AuZn (P213), (001) surface, 10.0 Å film by PET-OMat-S (machine-learned potential) => surface energy 0.67 J/m2
triclinic BaSiTe3 (P-1, no. 2), (001) slab, 7.9 Å film by PBEsol+D3(BJ) (remark: doubtful: it includes the strain energy of another functional's geometry) => surface energy 0.45 J/m2
NbRu2RhAl2 (P4mm), (110) surface, 8.6 Å film by hybrid DFT (HSE06) (remark: doubtful: it includes the strain energy of another functional's geometry) => surface energy 2.28 J/m2
tetragonal intermetallic Ta4Co5 (I4/mmm, no. 139), (100) slab, 4.0 Å film by hybrid DFT (HSE06) (remark: doubtful: it includes the strain energy of another functional's geometry) => surface energy 1.90 J/m2
hexagonal zirconium manganese aluminum silicide (Zr3MnAl3Si2) (P-62m, no. 189), (10-10) slab, 5.7 Å film by SevenNet-l3i5 (machine-learned potential) => surface energy 1.83 J/m2
Y2GeSb (Cmcm), (001) surface, 4.1 Å film by DFT (r2SCAN) => surface energy 0.97 J/m2
GaSiO3 (P-31m), (11-20) surface, 9.4 Å film by MACE-MPA-0+D3(BJ) (machine-learned potential) => surface energy 1.23 J/m2
tetragonal YSi2, (110) slab, 11.1 Å film by r2SCAN+SOC => surface energy 0.75 J/m2